Computed values

Al₂PtYZn(100) slab [I4mm], 8.2 Å film by PET-MAD-S 1.6 (machine-learned potential) -> surface formation energy 1.5 J m⁻²
AsGeSc₄Te₂ [P2/m], Sn-on-As substitution (SnAs), 1 in 4 by DFT-PBEsol -> energy of substitution 2.0 eV